DFT results

Within r²SCAN+U, vanadium(III) oxyfluoride in P2_1 is found to have a V phonon band center of 298 1/cm, an O phonon band center of 458 1/cm and a F phonon band center of 312 1/cm.
SrPtTeO6 in P312 was studied in r2SCAN meta-GGA, where its Sr phonon band center equals 132 1/cm, its Pt phonon band center equals 201 1/cm, its Te phonon band center equals 254 1/cm and its O phonon band center equals 473 1/cm.
Within r²SCAN+U+rVV10, manganese dibromide in P-3m1 is found to have a Mn phonon band center of 143 1/cm and a Br phonon band center of 111 1/cm.
YGe in Pnma was studied in r2SCAN meta-GGA, where its Y phonon band center equals 146 1/cm and its Ge phonon band center equals 151 1/cm.
Within r2SCAN meta-GGA, Al2SbO6 in P4_2/mnm is found to have an Al phonon band center of 358 1/cm, a Sb phonon band center of 199 1/cm and an O phonon band center of 483 1/cm.
B2 CuPd in Pm-3m was studied in r2SCAN meta-GGA, where its Pd phonon band center equals 137 1/cm and its Cu phonon band center equals 170 1/cm.
AgSn4P6O24 in P-1 was studied in r2SCAN meta-GGA, where its centroid of the phonon DOS equals 488 1/cm, its Debye temperature from the first moment of the phonon density of states equals 936 K, its largest phonon DOS gap equals 244 1/cm, its E_ZPE equals 90.8 meV/atom and its specific heat at constant volume at 298 K equals 0.496 J g⁻¹ K⁻¹.
β-silver vanadium trioxide in Cm was studied in r2SCAN meta-GGA, where its Ag phonon band center equals 84 1/cm, its V phonon band center equals 360 1/cm and its O phonon band center equals 420 1/cm.